Computed values

ZrVCo (space group Pnma) was studied in GGA-PBEsol, where its crystallographic density Dx equals 7.39 g cm⁻³ and its D(EF) equals 0.89 per eV per atom.